optB88-vdW//rev-vdW-DF2 run on γ-ZrH (remark: not checked against measurements) finished: formation energy per atom = -0.5 eV atom⁻¹